{"formula": "Ca2Ir3O9", "sg": "Im-3", "xc": "r²SCAN", "V_zz at the Ca nucleus [×10²¹ V/m²]": 5.75, "η_Q(Ca)": 0.08, "Ca NQCC (absolute value) [MHz]": 5.68, "maximum calcium nuclear quadrupole resonance (NQR) frequency [MHz]": 1.22}
{"formula": "CoFeAlO4", "sg": "P4_122", "xc": "r²SCAN+U", "V_zz at the Al nucleus [×10²¹ V/m²]": -0.51, "η_Q(Al)": 0.25, "Al NQCC (absolute value) [MHz]": 1.82, "maximum aluminum nuclear quadrupole resonance (NQR) frequency [MHz]": 0.538}